Crystal  Symmetry  measured  Method  Remark  Energy of formation [eV per atom]
Hf<sub>4</sub>AuGaN<sub>2</sub>  P-6m2, hexagonal  -  HSE06  doubtful: it includes the strain energy of another functional's geometry  -1.2
ZnSiAs<sub>2</sub>  Ama2, orthorhombic  ZnSiAs2 (I-42d): formation enthalpy -92.9 kJ/mol  PBEsol  -  -0.1